Computed values

When a substitutional aluminum impurity at the cadmium site in Na₂CdSTe (space group No. 156) (1 out of 9) is calculated with hybrid DFT (HSE06), the theoretical largest energy gap near the Fermi level is 2.091 eV and the theoretical highest occupied to lowest unoccupied eigenvalue gap is 0.000 eV. We ran DD-RSH-CAM on Ba3Be3AsP2H3 (space group R3) and found that its theoretical band gap is 2.15 eV. We ran DFT (r2SCAN) on a (110) surface slab of Ba₃Ag₅ (thickness: approx. 9 Å) and found that its work function Φ is 2.58 eV. When a neutral platinum-site vacancy in Hf₂Pt₃Ni₃ (space group No. 194) (relative to the pure elements, supercell of 48 atoms) is calculated with r2SCAN-L (remark: doubtful: it includes the strain energy of another functional's geometry), the energy of formation is 2.17 eV. We ran hybrid DFT (HSE06) on the (112̄0) face of ZrFeSb (space group No. 186) (6.5-Å-thick slab) and found that its theoretical band gap is 0.00 eV. We ran DFT-PBEsol on the (010) face of GaTaO₄ (space group No. 33) (13.9-Å-thick slab) and found that its ionisation energy is 8.02 eV. When Na2AgCl3 (space group C2/m) is calculated with N12, the arithmetic mean of the Voigt and Reuss shear moduli is 12.63 GPa, the Hill-averaged Young's modulus is 33.46 GPa, the ν_H is 0.325, the longitudinal sound velocity v_l (polycrystalline) is 3.824 km/s, the isotropic aggregate V_S is 1.949 km/s and the θ_D^el is 233.2 K. When a neutral Lu vacancy (8-fold site) in Lu5Rh3 (space group P63/mcm) (32-atom cell) is calculated with hybrid DFT (HSE06), the average DOS within approximately ±0.4 eV of the Fermi level is 0.480 states/eV per atom. When the (0001) face of Zr₃NO (space group No. 148) (15.6-Å-thick slab) is calculated with DFT-PBEsol, the surface formation energy is 1.81 J m⁻². When a neutral bismuth-on-selenium antisite defect (site 2 of 2) in HBiSe₂O₆ (space group No. 36) (relative to the pure elements, supercell of 60 atoms) is calculated with r2SCAN+D3(BJ) (remark: doubtful: it includes the strain energy of another functional's geometry), the energy of formation is 0.63 eV. We ran DFT (LDA) on a (110) surface slab of VIr₈ (around 11 Å thick, {100} surface in the parent cubic setting) and found that its average DOS within approximately ±0.2 eV of the Fermi level is 1.109 states/eV per atom. When VIr₃ (space group No. 194) is calculated with r2SCAN+SOC, the average DOS within approximately ±0.4 eV of the Fermi level is 0.463 states/eV per atom. We ran PET-OMAD-S (machine-learned potential) on Ru₃Ga₂Al (space group No. 65) (remark: without LO-TO splitting) and found that its ω_max(Γ) is 327 cm⁻¹. We ran hybrid DFT (HSE06) on Se substituting for Te (next to 6 Te) in PbTe3 (space group P4/nmm) (1 in 24) (remark: doubtful: it includes the strain energy of another functional's geometry) and found that its substitution energy E_sub is 0.05 eV. We ran r2SCAN+rVV10 on the (100) face of Y₂MnAsO₈ (space group No. 119) (7.1-Å-thick slab) (remark: doubtful: it includes the strain energy of another functional's geometry) and found that its surface formation energy is 0.79 J m⁻². When LaYPdCu (space group F-43m) is calculated with HSEsol+SOC, the average DOS within approximately ±0.2 eV of the Fermi level is 0.622 states/eV per atom. When the (001) face of UPO₄Cl (space group No. 63) (7.0-Å-thick slab) is calculated with PBEsol+SOC (remark: doubtful: differences from other cells or methods may come from unequal k-meshes, smearings or other settings), the maximum site-projected spin moment is 1.564 Bohr magnetons and the largest magnitude of the atomic orbital moment μ_L is 2.532 Bohr magnetons. When a substitutional tantalum impurity at the calcium site (next to 6 Ge) in CaInGe (space group No. 194) (25% Ta-doped) is calculated with hybrid DFT (HSE06), the average DOS within approximately ±0.4 eV of the Fermi level is 0.412 states/eV per atom. When a neutral niobium interstitial in NbMnAu₂ (space group No. 123) (relative to the pure elements, supercell of 32 atoms) is calculated with DFT-PBEsol (remark: doubtful), the energy of formation is 3.83 eV. When SrIr2O6 (space group P-31m) is calculated with DFT (r2SCAN), the average DOS within approximately ±0.4 eV of the Fermi level is 0.583 states/eV per atom, the spin polarization P close to the Fermi level is 10.22 % and the maximum site-projected spin moment is 0.597 Bohr magnetons. When Nb₃Te (space group No. 223) is calculated with MS-B86bl, the average DOS within approximately ±0.4 eV of the Fermi level is 0.519 states/eV per atom. We ran DFT (r2SCAN) on the (100) face of AuAsTe (space group No. 12) (17.2-Å-thick slab) and found that its surface formation energy is 0.40 J m⁻². We ran DFT-PBEsol on Cs₂IBr₃F₂ (space group No. 107) and found that its highest Γ-point phonon frequency of the simulation cell is 316.5 cm⁻¹ and its mixing enthalpy with respect to P4/mmm CsI₂F and P4/mmm CsBr₂F is -19.66 meV per atom. We ran DFT (r2SCAN) on the (0001) face of Pd₃Zn₂Al₂ (space group No. 166) (13.6-Å-thick slab) and found that its surface formation energy is 1.24 J m⁻².